First-principles data

Task: estimate the harmonic transition-state theory on rev-vdW-DF2 result for the reaction CH3CH(CH3)NC(CH3)N* → CH3CH(CH2)NC(CH3)N* + H* on Al/Co-terminated CoAl(110) (remark: this method missed its lab check on barriers).
Answer: log10 of the forward rate coefficient in s⁻¹ at 200 °C 7.6, log10 of the forward rate coefficient in s⁻¹ at 300 °C 8.3, log10 of the forward rate coefficient in s⁻¹ at 400 °C 8.9 and log10 of the backward rate constant in site⁻¹ s⁻¹ at 300 °C and unit coverages 4.0

Q: What does r2SCAN+rVV10 give for a free-standing (111) slab of polar orthorhombic (Pca21) Hf0.5Zr0.5O2 with 5 cation layers (polar axis c, Hf and Zr in alternate planes, with 1 HCl taken up on each face per 45 Å² cell) (remark: not checked against measurements)?
A: The cation-plane spacing d(1–2), numbered inwards from the face at the positive end of the polarisation is 2.907 angstrom, the cation-plane spacing d(2–3), numbered inwards from the face at the positive end of the polarisation is 2.974 angstrom, the cation-plane spacing d(3–4), numbered inwards from the face at the positive end of the polarisation is 2.976 angstrom and the cation-plane spacing d(4–5), numbered inwards from the face at the positive end of the polarisation is 2.959 angstrom.

Task: estimate the DFT-PBEsol result for F at the fcc Cu Σ5 (310)[001] symmetric tilt GB (one solute atom per 0.81 nm²) (remark: the same calculation in r2SCAN missed its lab check).
Answer: impurity segregation energy from substitutional solution in bulk copper, energetically most favourable site (negative if bound) -1.02 eV

Task: estimate the ωB97M-V//ωB97X-D3(BJ) result for gaseous IO⁺ (triplet, cation of: iodine monoxide) (remark: the singlet is spin-contaminated, so the true gap is probably about twice this).
Answer: S–T gap E_singlet − E_triplet (without ZPVE) 0.36 eV

Q: What does optB88-vdW//rev-vdW-DF2 give for AlHCl adsorbed on the Mo(110) surface (remark: the same calculation in rev-vdW-DF2 missed its lab check; some starts fell apart, so it may be short-lived)?
A: The formation energy from bulk Al and gaseous HCl is -2.95 eV.

Q: What does DFT-r2SCAN give for GaAs (F-43m) with Te on 6.25% of the As sites (1.4×10²¹ cm⁻³) (periodic array of neutral dopants, at the undoped r2SCAN lattice, no spin-orbit coupling) (remark: the same calculation in HSE06 missed its lab check)?
A: The rigid-band blue shift of the absorption edge of the undoped host at the same electron density is 0.962 eV, the rigid-band electron optical effective mass of the undoped host at equal carrier density is 0.234 m_e and the unscreened free-carrier plasma energy from rigid filling of the undoped host's conduction bands to the same electron concentration is 2.84 eV.

Task: estimate the DFT-r2SCAN result for crystalline silicon (Fd-3m) with 3.9×10²⁰ cm⁻³ of bismuth impurities occupying 0.781% of the lattice sites (periodic array of neutral dopants, at the undoped r2SCAN lattice, no spin-orbit coupling) (remark: not checked against measurements).
Answer: Ω_cell × rms electron–dopant matrix element Mkk′ for k and k′ 0.58 Å⁻¹ apart at 0.04 eV from the band edge 46 eV Å³

Q: What does HSE06//r2SCAN+rVV10 give for the removal of one surface atom as H2O(g) on (-111) surface of monoclinic HfO2, bare at first, then loaded with 1.5 HCl per nm² (1.31 nm² cell) (remark: not checked against measurements; an upper bound)?
A: The removal energy at the easiest site found, with any ligands taken from the surface is 2.44 eV.